We ran r2SCAN+rVV10 on cerium boride (CeB6) (Pm-3m, No. 221) and found that its D(E) averaged from about 0.4 eV below to about 0.4 eV above EF is 0.623 states/eV per atom and its maximum site-projected spin moment is 0.728 μB. In experiments on it, the ordered moment is 0.7 μB (CaB6 type, for Ce, 1.3 K).
We ran PBE on Br-site S in antifluorite OsK2Br6 (site fraction 1/24) and found that its D(E) averaged from about 0.4 eV below to about 0.4 eV above EF is 0.428 states/eV per atom, its DOS spin polarization near EF is -57.73 %, its net spin magnetic moment per cell is 4.998 μB and its maximum site-projected spin moment is 1.312 μB.